| Compound | System | Theory | Remark | Result |
|---|---|---|---|---|
| AlHF₂* → AlHF* + F* on Al/Ru-terminated RuAl(110) | - | rev-vdW-DF2 | - | Al-F separation at the saddle point for the dissociating bond 2.75 Å; abs(ν_imag) at the TS, rigid slab 92 cm⁻¹; q_Bader(ads) at the TS -0.09 e; ΔZPE‡ (forward) -0.03 eV |
| dissociation of adsorbed Al(CH₃)F into Al(CH₃)* and F* on the Al/Rh-terminated (110) surface of RhAl at an Al(CH₃) precoverage of 6.9 nm⁻² | 1.01 nm² cell | rev-vdW-DF2 | the saddle has no imaginary mode on a rigid slab; the surface itself rearranges; the layer rearranges into a higher form than its reference, and a lower one may exist | Al-F separation at the saddle point for the dissociating bond 3.73 Å; q_Bader(ads) at the TS -0.73 e; ΔZPE‡ (forward) -0.03 eV |